Simulation summary

Q: What does DFT-PBEsol give for monoclinic Ba4Cu8TeSe7 [Pm, no. 6]?
A: The V/N is 21.3 Å³ per atom.

Task: estimate the DFT (r2SCAN) result for tetragonal NbAu4 intermetallic [I4/m, no. 87].
Answer: V/N 17.4 Å³ per atom

Q: What does hybrid DFT (HSE06) give for monoclinic Cs2Li3At5 [C2/m, no. 12]?
A: The V/N is 43.0 Å³ per atom.

Task: estimate the DFT (r2SCAN) result for Pd5Ni7 [Cmmm].
Answer: V/N 12.6 Å³ per atom